When Al(CH3)F* → AlF* + CH3* on Mo(110) is calculated with rev-vdW-DF2 (remark: this method puts whole depositions too far uphill), the reaction energy for separately adsorbed reactants and products is -0.63 eV.

When the surface reaction CH3NCH2(ads) + O(ads) → CH3NCH(ads) + OH(ads) on Ru(0001) is calculated with optB88-vdW//rev-vdW-DF2 (remark: not checked against measurements), the reaction energy for separately adsorbed reactants and products is 0.27 eV.

When the reaction O-H* + Mo(NMe2)4 → O-Mo(NMe2)3* + HNMe2 (first ligand exchange) on α-cristobalite SiO2(101) with 4.9 single Si-OH groups per nm² (1.63 nm² simulation cell) is calculated with rev-vdW-DF2//r²SCAN+rVV10 (remark: not checked against measurements; a structure isn't fully relaxed), the overall reaction energy, from separated reactants to separated products is -0.49 eV.